{"formula": "Al3MoSc2", "sg": "No. 166", "case": "neutral Sc vacancy (V_Sc), 24-atom cell, chemical potentials of the pure elements", "xc": "MS-B86bl", "remark": "doubtful: it includes the strain energy of another functional's geometry", "formation enthalpy [eV]": 3.22}
{"formula": "KTcCl3", "sg": "Cc", "case": "neutral K vacancy (site 1 of 2), 40-atom cell, from the pure elements", "xc": "HSE", "remark": "doubtful: it includes the strain energy of another functional's geometry", "formation enthalpy [eV]": 3.48}
{"formula": "AgAu4Cu2Sn5", "sg": "No. 156", "case": "neutral Sn vacancy (V_Sn) (site 4 of 5), 36-atom cell, chemical potentials of the pure elements", "xc": "HSE", "remark": "doubtful: it includes the strain energy of another functional's geometry", "formation enthalpy [eV]": 0.92}
{"formula": "Pb7Se3Te4", "sg": "No. 8", "case": "neutral Se vacancy (V_Se) (site 2 of 3), 42-atom cell, chemical potentials of the pure elements", "xc": "GGA-PBEsol", "formation enthalpy [eV]": 2.25}
{"formula": "Co2Ge2PdPt", "sg": "No. 99", "case": "neutral Ge-on-Co antisite defect (Ge_Co), 24-atom cell, chemical potentials of the pure elements", "xc": "GGA-PBEsol", "formation enthalpy [eV]": 0.21}
{"formula": "Al5As2Sb3", "sg": "R3m", "case": "neutral Al vacancy (site 1 of 5), 40-atom cell, from the pure elements", "xc": "SevenNet-0 (machine-learned potential)", "formation enthalpy [eV]": 0.93}
{"formula": "SrCaMo2O8", "sg": "I-4m2", "case": "neutral Sr interstitial, 36-atom cell, from the pure elements", "xc": "optB88-vdW", "remark": "doubtful: it includes the strain energy of another functional's geometry", "formation enthalpy [eV]": -0.19}
{"formula": "NScZnZr2", "sg": "No. 123", "case": "neutral O interstitial defect (O_i), 30-atom cell, chemical potentials of the pure elements", "xc": "r2SCAN+D3(BJ)", "formation enthalpy [eV]": -4.47}
{"formula": "Fe5Ga3", "sg": "No. 65", "case": "neutral H interstitial defect (H_i), 32-atom host supercell, Fe-rich regime", "xc": "r2SCAN+rVV10", "remark": "doubtful: it includes the strain energy of another functional's geometry", "formation enthalpy [eV]": 0.42}
{"formula": "C2SiZr4", "sg": "No. 11", "case": "neutral Si vacancy (V_Si), 28-atom cell, chemical potentials of the pure elements", "xc": "r²SCAN", "formation enthalpy [eV]": 2.89}
{"formula": "CdPb6Te7", "sg": "No. 139", "case": "neutral Te vacancy (V_Te) (site 2 of 4), 28-atom cell, chemical potentials of the pure elements", "xc": "r²SCAN", "remark": "doubtful: it includes the strain energy of another functional's geometry", "formation enthalpy [eV]": 2.27}
{"formula": "K3NiO2", "sg": "P41212", "case": "neutral Ni vacancy, 24-atom cell, from the pure elements", "xc": "r²SCAN", "formation enthalpy [eV]": 1.48}
{"formula": "Al7As7InP", "sg": "No. 8", "case": "neutral As vacancy (V_As) (site 1 of 5), 32-atom cell, chemical potentials of the pure elements", "xc": "r²SCAN", "formation enthalpy [eV]": 4.52}
{"formula": "AuNi2Zn", "sg": "No. 123", "case": "neutral Au-on-Zn antisite defect (Au_Zn), 32-atom cell, chemical potentials of the pure elements", "xc": "SevenNet-0 (machine-learned potential)", "formation enthalpy [eV]": 0.77}
{"formula": "B3Pd7", "sg": "No. 186", "case": "neutral interstitial B (B_i), 40-atom host supercell, Pd-rich regime", "xc": "r2SCAN+SOC", "remark": "doubtful: it includes the strain energy of another functional's geometry", "formation enthalpy [eV]": 2.21}
{"formula": "KLa2O6Ta", "sg": "No. 12", "case": "neutral O vacancy (V_O) (site 4 of 4), 40-atom cell, chemical potentials of the pure elements", "xc": "r2SCAN+D3(BJ)", "remark": "doubtful: it includes the strain energy of another functional's geometry", "formation enthalpy [eV]": 6.54}
{"formula": "V3Al", "sg": "Cmmm", "case": "neutral V vacancy (next to 14 V), 36-atom cell, Al-rich", "xc": "r²SCAN", "formation enthalpy [eV]": 3.03}
{"formula": "BiPd9Sn2", "sg": "No. 123", "case": "neutral Sn-on-Pd antisite defect (Sn_Pd) (site 3 of 4), 24-atom cell, chemical potentials of the pure elements", "xc": "PET-OMAD-S (machine-learned potential)", "formation enthalpy [eV]": 1.35}
{"formula": "Al3As2GaP2", "sg": "No. 6", "case": "neutral Ga vacancy (V_Ga), 32-atom cell, chemical potentials of the pure elements", "xc": "r²SCAN", "formation enthalpy [eV]": 4.71}
{"formula": "AgF6V", "sg": "No. 148", "case": "neutral F vacancy (Vac_F), 32-atom cell, chemical potentials of the pure elements", "xc": "GGA-PBEsol", "formation enthalpy [eV]": 3.04}
{"formula": "Ir3La2PtSn4", "sg": "No. 115", "case": "neutral La vacancy (V_La), 30-atom cell, chemical potentials of the pure elements", "xc": "r²SCAN", "formation enthalpy [eV]": 4.54}
{"formula": "AsGa3PSb", "sg": "No. 156", "case": "neutral P-on-Ga antisite defect (P_Ga) (next to 3 As and 1 P), 36-atom cell, chemical potentials of the pure elements", "xc": "GGA-PBEsol", "formation enthalpy [eV]": 2.25}
{"formula": "NiBiAsO5", "sg": "P-1", "case": "neutral Bi vacancy, 32-atom cell, from the pure elements", "xc": "GGA-PBEsol", "formation enthalpy [eV]": 3.79}
{"formula": "Sc2Au2Zn3", "sg": "C2/m", "case": "neutral Sc vacancy, 28-atom cell, from the pure elements", "xc": "r²SCAN", "formation enthalpy [eV]": 2.87}